Calculated properties

cubic lanthana, interstitial tantalum atom (Taᵢ); r2SCAN with HSE06 band edges (remark: a lower state may be missing; spin-orbit coupling matters here, and is left out; less sure for a partly filled d or f shell; r2SCAN misplaces the host's 4f levels; a charge may not be stable; the host's gap may be too narrow); (3+/2+) defect level above the top of the valence band 3.38 eV; (3+/2+) defect level below the bottom of the conduction band 1.54 eV; (2+/+) defect level above the top of the valence band 4.00 eV; (2+/+) defect level below the bottom of the conduction band 0.92 eV; (+/0) defect level above the top of the valence band 4.20 eV; (+/0) defect level below the bottom of the conduction band 0.72 eV
zinc-blende GaAs (space group F-43m), vacancy of As next to interstitial H, net spin 1 μB at charge -1 and 0 μB at charge -2; r²SCAN (remark: one charge is never the lowest (negative U); the same atoms are lower as another defect; this method missed its lab check); (-/2-) defect level above the top of the valence band 0.79 eV; (-/2-) defect level below the bottom of the conduction band 0.17 eV
quartz (silicon dioxide) (space group #154), defect pair of substitutional boron on the silicon site and substitutional germanium on the silicon site (B_Si–Ge_Si), total magnetic moment 2 μB for q = +1 and 1 μB for q = 0, metastable configuration at q = 0; HISS (remark: this method missed its lab check); (+/0) defect level above the top of the valence band 0.53 eV; (+/0) defect level below the bottom of the conduction band 8.44 eV
Al at the Sn site of monolayer SnSe in its puckered, phosphorene-type phase (free-standing); r2SCAN+rVV10+SOC (remark: such values missed their lab check); (+/0) defect level above the top of the valence band 0.81 eV; (+/0) defect level below the bottom of the conduction band 0.49 eV; vacuum-aligned ε(+1/0) -3.83 eV
germanium-I, defect pair of a carbon substitutional and a phosphorus substitutional (C_Ge–P_Ge), total magnetic moment 0 μB for q = +1 and 1 μB for q = 0; r²SCAN (remark: the pair isn't bound at some charges; this method missed its lab check); (+/0) defect level above the top of the valence band 0.19 eV; (+/0) defect level below the bottom of the conduction band 0.26 eV
cubic scandia (space group #206), substitutional lead on the scandium site (Pb_Sc), lattice site of multiplicity 8 and Wyckoff letter a, bonded to 6 O, bond lengths averaging 2.12 Å; DD-RSH-CAM (remark: spin-orbit coupling matters here, and is left out; the host's gap may be too wide; this method missed its lab check); (+/-) defect level above the top of the valence band 3.90 eV; (+/-) defect level below the bottom of the conduction band 3.38 eV
CuAu-ordered GaAlAs2 (space group P-4m2), Ni on Al's site, an ordered alloy; HSE (remark: less sure for a partly filled d or f shell; a charge may not be stable; this method missed its lab check); (-/2-) defect level above the top of the valence band 1.58 eV; (-/2-) defect level below the bottom of the conduction band 0.27 eV
orthorhombic zirconium dioxide (space group #29), substitutional molybdenum on the zirconium site (Mo_Zr); HSE (remark: less sure for a partly filled d or f shell; a charge may not be stable; the host's gap may be too narrow); (2+/+) defect level above the top of the valence band 2.35 eV; (2+/+) defect level below the bottom of the conduction band 3.18 eV; (+/0) defect level above the top of the valence band 2.59 eV; (+/0) defect level below the bottom of the conduction band 2.94 eV
wurtzite gallium(III) nitride (space group #186), defect pair of substitutional magnesium on the gallium site and a nitrogen-site vacancy (Mg_Ga–V_N), total magnetic moment 1 μB for q = +1 and 0 μB for q = 0; DD-r2SCAN (remark: one charge is never the lowest (negative U)); (+/0) defect level above the top of the valence band 1.06 eV; (+/0) defect level below the bottom of the conduction band 2.63 eV
cubic Al₃InAs₄ (space group #215), substitutional sulfur on the arsenic site (S_As), chemically ordered alloy; r2SCAN with HSE06 band edges (remark: a charge may not be stable; this method missed its lab check); (+/-) defect level above the top of the valence band 2.08 eV; (+/-) defect level below the bottom of the conduction band 0.07 eV
rutile TiO2 (space group P42/mnm), Tc on Ti's site, net spin 2 μB at charge +1 and 3 μB at charge 0; HISS (remark: depends on the cell's size; this method missed its lab check); (+/0) defect level above the top of the valence band 1.62 eV; (+/0) defect level below the bottom of the conduction band 2.54 eV
cubic Zn₃MgSe₄ (space group #215), substitutional niobium on the magnesium site (Nb_Mg), chemically ordered alloy; r2SCAN with HSE06 band edges (remark: less sure for a partly filled d or f shell; an unsure finite-size correction; the host's gap may be too narrow); (3+/2+) defect level above the top of the valence band 0.32 eV; (3+/2+) defect level below the bottom of the conduction band 2.32 eV